With BEEF-vdW on rev-vdW-DF2 geometries, we obtain for an ordered monolayer of the amine C6H7N (R-NH2 → RNH2*, R = phenyl) on bare Ta(110) (4.35 molecules per nm², 2 per cell) (remark: this kind of calculation missed its lab check; such changes were mostly too negative; not every molecule is bonded to the surface; a ring has leant over, and binds through its carbons) a change in work function on coating of -1.65 eV.